We ran DFT-HSE06 on tetragonal BaCeCo₂O₆ (space group #123) (pressure: 4 GPa) (remark: doubtful) and found that its total magnetic moment per atom is 0.0 μB/atom. When cubic K₂TaRuO₆ (space group #225) is calculated with DFT-PBEsol (remark: not the ground state), the DOS near E_F (about ±0.2 eV) is 0.445 states/eV per atom, the spin polarisation in the vicinity of the Fermi level is 22.29 % and the largest local spin magnetic moment μ_spin is 0.829 Bohr magnetons. When cubic TlVN₂ (space group #227) is calculated with SG4, the average volume per atom is 17 Å^3/atom. We ran DFT-PBEsol on cubic ZnTiF₆ (space group #225) (pressure: 12 GPa) and found that its theoretical electronic band gap is 4.1 eV. When tetragonal CdHgSi₂P₄ (space group #82) is calculated with DFT-HSE06 (remark: doubtful: it includes the strain energy of another functional's geometry), the enthalpy of formation is -0.2 eV atom⁻¹. We ran DFT-PBEsol on GaAl2P3 (space group P3m1) and found that its bulk modulus K is 86 GPa. We ran BLYP on tetragonal Pb₂Hg₂ZnTe₅ (space group #119) (remark: doubtful: it includes the strain energy of another functional's geometry) and found that its enthalpy of formation is -0.2 eV atom⁻¹. When tetragonal Cs₂AuH₅ (space group #107) (-1% isotropic strain within the (001) plane) is calculated with DFT-HSE06, the effective mass of electrons is 0.75 m₀.